Calculated properties

| Compound | Symmetry | System | Functional | Remark | Result |
|---|---|---|---|---|---|
| α-Al2O3 | R-3c | hafnium atom occupying an aluminum lattice site paired with a hydrogen interstitial, net spin 0 μB at charge +2 and 1 μB at charge +1, in a metastable form at charge +1 | r2SCAN | one charge is never the lowest (negative U); the pair isn't bound at some charges; from an extrapolated curve; such values missed their lab check | relaxation energy (charge +1, from the geometry of charge +2) 1.09 eV; Huang Rhys factor (charge +1, from the geometry of charge +2) 15 |
| diamond cubic Si | Fd-3m | Ge on Si's site next to interstitial Cl, net spin 0 μB at charge +1 and 1 μB at charge 0 | HISS | the pair isn't bound at some charges; such values missed their lab check | relaxation energy (charge +1, from the geometry of charge 0) 0.25 eV; Huang Rhys factor (charge +1, from the geometry of charge 0) 17; effective phonon energy (charge +1, along the +1/0 configuration coordinate) 15 meV; effective phonon energy (charge 0, along the +1/0 configuration coordinate) 11 meV; emission width at 0 K (hole capture at charge 0) 0.13 eV |
| tetragonal SrTiO3 | - | rhenium atom occupying a titanium lattice site, net spin 2 μB at charge +1 and 3 μB at charge 0 | r2SCAN | depends on the cell's size; may include a distortion of the host itself; such values missed their lab check | relaxation energy (charge +1, from the geometry of charge 0) 0.70 eV; Huang Rhys factor (charge +1, from the geometry of charge 0) 12; effective phonon energy (charge +1, along the +1/0 configuration coordinate) 43 meV; relaxation energy (charge 0, from the geometry of charge +1) 0.64 eV; Huang Rhys factor (charge 0, from the geometry of charge +1) 11; effective phonon energy (charge 0, along the +1/0 configuration coordinate) 41 meV |
| BN | F-43m | Si on B's site, net spin 1 μB at charge 0 and 0 μB at charge -1 | HISS | one charge is never the lowest (negative U); from an extrapolated curve; such values missed their lab check | relaxation energy (charge -1, from the geometry of charge 0) 2.13 eV; Huang Rhys factor (charge -1, from the geometry of charge 0) 22 |